DFT results

LDA gives the (010) surface of La2PtPd2 (Immm) (13.3 Å film) a near-Fermi-level density of states (DOS, window half-width ≈ 0.2 eV) of 0.754 states/eV per atom.
HSE06 gives tetragonal CoPtCu(110) surface (P4mm, tetragonal) (7.6 Å thick film) a near-Fermi-level density of states (DOS, window half-width ≈ 0.2 eV) of 0.324 states/eV per atom, a spin polarisation near the Fermi level of 4.79 % and a maximum local spin moment of 2.402 Bohr magnetons.
r2SCAN predicts that hexagonal Y<sub>3</sub>RhGa<sub>3</sub>Si<sub>2</sub>(10-10) surface (P-62m, hexagonal) (11.8 Å thick film) has a near-Fermi-level density of states (DOS, window half-width ≈ 0.2 eV) of 0.398 states/eV per atom.
BEEF-vdW predicts that the (001) surface of Ir2O2F3 (C2/c) (13.6 Å film) has a near-Fermi-level density of states (DOS, window half-width ≈ 0.2 eV) of 0.563 states/eV per atom.
r2SCAN predicts that rhombohedral RhPt (R-3m, rhombohedral) has a near-Fermi-level density of states (DOS, window half-width ≈ 0.2 eV) of 1.596 states/eV per atom and an average v<sub>F</sub> of 3.950 10⁵ m/s.
PBEsol predicts that a (110)-cut slab of PtAl (slab thickness of about 9 Å) has a near-Fermi-level density of states (DOS, window half-width ≈ 0.2 eV) of 0.391 states/eV per atom.
PBEsol predicts that trigonal Sc<sub>3</sub>RuPt<sub>2</sub>(10-10) surface (P-3m1, trigonal) (3.9 Å thick film) has a near-Fermi-level density of states (DOS, window half-width ≈ 0.2 eV) of 0.617 states/eV per atom.
r²SCAN+SOC predicts that tetragonal Zr<sub>3</sub>TiRh<sub>4</sub>(110) surface (P4/mmm, tetragonal) (11.0 Å thick film) has a near-Fermi-level density of states (DOS, window half-width ≈ 0.2 eV) of 0.813 states/eV per atom.
TM gives orthorhombic NiAgIn<sub>2</sub>(100) surface (Imm2, orthorhombic) (8.8 Å thick film) a near-Fermi-level density of states (DOS, window half-width ≈ 0.2 eV) of 0.458 states/eV per atom.
r²SCAN+SOC predicts that hexagonal HfMo<sub>2</sub>N<sub>3</sub>(10-10) surface (P6<sub>3</sub>22, hexagonal) (4.3 Å thick film) has a near-Fermi-level density of states (DOS, window half-width ≈ 0.2 eV) of 0.582 states/eV per atom.
r2SCAN gives cubic WO<sub>2</sub>(110) surface (Fm-3m, cubic) (3.5 Å thick film) a near-Fermi-level density of states (DOS, window half-width ≈ 0.2 eV) of 0.699 states/eV per atom.
SOGGA gives monoclinic Sr<sub>2</sub>Ag<sub>2</sub>Ge(010) surface (C2/c, monoclinic) (11.9 Å thick film) a near-Fermi-level density of states (DOS, window half-width ≈ 0.2 eV) of 0.453 states/eV per atom.
PBEsol gives monoclinic Ba<sub>3</sub>LaO<sub>4</sub>(010) surface (C2/m, monoclinic) (7.5 Å thick film) a near-Fermi-level density of states (DOS, window half-width ≈ 0.2 eV) of 0.452 states/eV per atom.
r²SCAN+rVV10 gives orthorhombic Ti<sub>2</sub>MoGe<sub>6</sub> (C222, orthorhombic) a near-Fermi-level density of states (DOS, window half-width ≈ 0.2 eV) of 0.311 states/eV per atom.
r2SCAN gives rhombohedral SrMg<sub>2</sub>Zn<sub>2</sub>In<sub>2</sub>(11-20) surface (R-3m, rhombohedral) (4.6 Å thick film) (remark: doubtful) a near-Fermi-level density of states (DOS, window half-width ≈ 0.2 eV) of 0.581 states/eV per atom.
PBEsol gives orthorhombic Sr<sub>2</sub>Bi<sub>3</sub>(001) surface (Pnna, orthorhombic) (6.6 Å thick film) a near-Fermi-level density of states (DOS, window half-width ≈ 0.2 eV) of 0.548 states/eV per atom.
PBEsol predicts that rhombohedral La<sub>2</sub>PTe(11-20) surface (R3m, rhombohedral) (8.5 Å thick film) has a near-Fermi-level density of states (DOS, window half-width ≈ 0.2 eV) of 0.640 states/eV per atom.
PBEsol gives orthorhombic ZrCoSi<sub>3</sub> (Cmmm, orthorhombic) a near-Fermi-level density of states (DOS, window half-width ≈ 0.2 eV) of 0.310 states/eV per atom, a Voigt–Reuss–Hill shear modulus of 98.80 GPa, a VRH-averaged elastic modulus E of 246.9 GPa, a VRH Poisson's ratio of 0.250, a longitudinal acoustic velocity (polycrystalline average) of 7.468 km/s and a polycrystalline transverse sound velocity of 4.314 km/s.
HSE06 gives a (110) film of Ti2NbSb (about 10 Å thick (on the ordered crystal's own axes), with Bi for the outermost Sb) a near-Fermi-level density of states (DOS, window half-width ≈ 0.2 eV) of 0.551 states/eV per atom.
PBEsol predicts that rhombohedral Cr<sub>2</sub>C(11-20) surface (R-3m, rhombohedral) (6.9 Å thick film) has a near-Fermi-level density of states (DOS, window half-width ≈ 0.2 eV) of 1.058 states/eV per atom, a spin polarisation near the Fermi level of 6.14 % and a maximum local spin moment of 0.929 Bohr magnetons.
r²SCAN+rVV10 predicts that cubic TiMnIrZn(110) surface (F-43m, cubic) (8.5 Å thick film) (remark: doubtful) has a near-Fermi-level density of states (DOS, window half-width ≈ 0.2 eV) of 0.411 states/eV per atom, a spin polarisation near the Fermi level of 21.15 % and a maximum local spin moment of 4.065 Bohr magnetons.
r2SCAN predicts that cubic Ta<sub>3</sub>Mo(110) surface (Fm-3m, cubic) (6.9 Å thick film) has a near-Fermi-level density of states (DOS, window half-width ≈ 0.2 eV) of 1.101 states/eV per atom.
HSE06 predicts that monoclinic Zr<sub>3</sub>Ga<sub>3</sub>Al(001) surface (C2/m, monoclinic) (12.6 Å thick film) has a near-Fermi-level density of states (DOS, window half-width ≈ 0.2 eV) of 0.419 states/eV per atom.
PBEsol gives a (100)-cut slab of TiMo<sub>2</sub>Al<sub>2</sub> (around 10 Å in thickness, indices relative to the ordered structure's axes, outermost Al exchanged for Pt) a near-Fermi-level density of states (DOS, window half-width ≈ 0.2 eV) of 0.970 states/eV per atom.
PBEsol gives tetragonal LaMnSi(100) surface (P4/nmm, tetragonal) (8.0 Å thick film) a near-Fermi-level density of states (DOS, window half-width ≈ 0.2 eV) of 0.969 states/eV per atom, a spin polarisation near the Fermi level of 4.54 % and a maximum local spin moment of 1.289 Bohr magnetons.
HSEsol+SOC predicts that a (10-11)-cut slab of LaZn<sub>2</sub>As<sub>2</sub> (around 10 Å in thickness, indices relative to the ordered structure's axes, outermost Zn exchanged for Ga) has a near-Fermi-level density of states (DOS, window half-width ≈ 0.2 eV) of 0.178 states/eV per atom.
HSE06 predicts that hexagonal HfGe<sub>2</sub>(0001) surface (P6<sub>2</sub>22, hexagonal) (11.6 Å thick film) (remark: doubtful) has a near-Fermi-level density of states (DOS, window half-width ≈ 0.2 eV) of 0.395 states/eV per atom.
PBEsol gives orthorhombic IrGa<sub>2</sub>O<sub>6</sub>(010) surface (Pnnm, orthorhombic) (10.3 Å thick film) a near-Fermi-level density of states (DOS, window half-width ≈ 0.2 eV) of 0.546 states/eV per atom.
HSEsol predicts that monoclinic WTi<sub>2</sub>VC<sub>4</sub>(010) surface (C2/m, monoclinic) (7.5 Å thick film) has a near-Fermi-level density of states (DOS, window half-width ≈ 0.2 eV) of 0.277 states/eV per atom.
r²SCAN+D3(BJ) gives the (10-10) surface of Sc2Pd3Al (P-3m1) (7.8 Å film) a near-Fermi-level density of states (DOS, window half-width ≈ 0.2 eV) of 0.624 states/eV per atom.
r²SCAN+SOC gives tetragonal Nb<sub>6</sub>VPd(100) surface (I4/mmm, tetragonal) (9.1 Å thick film) a near-Fermi-level density of states (DOS, window half-width ≈ 0.2 eV) of 1.031 states/eV per atom.
TASK predicts that a (001)-cut slab of Au<sub>2</sub>SnBi (~8 Å thick ({10-10} of the parent hexagonal lattice)) has a near-Fermi-level density of states (DOS, window half-width ≈ 0.2 eV) of 0.332 states/eV per atom.